- gas-phase reaction Co(tmeda)Cl2 + SiH(CH3)3 → CoH(tmeda)Cl + SiCl(CH3)3, tmeda: tetramethylethylenediamine: ωB97X-D3(BJ) Co-Cl distance (reacting bond in the first reactant) 2.21 Å, Co-Cl Mayer bond order (reacting bond in the first reactant) 0.85, Hirshfeld charge on the Co in the first reactant 0.26 e, Si-H distance (reacting bond in the second reactant) 1.49 Å, Si-H Mayer bond order (reacting bond in the second reactant) 0.94, Hirshfeld charge on the Si in the second reactant 0.36 e